First-principles data

Experimentally, unstrained CdS (P63mc) has a hole mass of 0.8 m_e (300 K).
Q: What does r2SCAN give for CdS in P63mc (on the lattice of CdSe)?
A: The hole effective mass (harmonic mean over directions) is 0.390 m_0.

Task: estimate the PBEsol result for InBN2 in P-4m2 (-1% biaxial strain in the (110) plane).
Answer: longitudinal sound velocity v_l (polycrystalline) 7.654 km s⁻¹, transverse acoustic velocity v_T in polycrystalline form 4.188 km s⁻¹ and Debye temperature from elastic constants 650.2 K

Q: What does PET-MAD-S 1.6 (machine-learned potential) give for Cu3Au-type Pt3Sc (uniaxial strain ∥ [001]: +3%)?
A: The lowest ω_opt(Γ) (< 0 if imaginary) is 109.8 cm-1.

Q: What does PET-OMat-S (machine-learned potential) give for tetragonal Si3Sn in P-4m2 (under biaxial strain of +1.5% in the (001) plane, other dimensions fixed)?
A: The E_strain is 5.208 meV per atom and the ⟨σ_∥⟩ (tension positive) is 2.268 GPa.